MACE-MPA-0 (machine-learned potential) predicts that In₂AlNAs₂ (P3m1) has a shear modulus (Hill average) of 26.85 GPa, a Young's modulus (Hill average) of 71.62 GPa, an elastic constant C11 of 116.1 GPa, an elastic constant C12 of 49.87 GPa, an elastic constant C13 of 46.51 GPa and an elastic constant C33 of 129.4 GPa. GGA-PBE gives YLuO₃ (P3m1) (+3% biaxial strain in the (0001) plane, other dimensions held) a mean distance to the nearest neighbour of 2.311 Å, a shortest distance from Lu to its first shell of neighbours of 2.225 Å and a longest distance from Lu to its first shell of neighbours of 2.254 Å.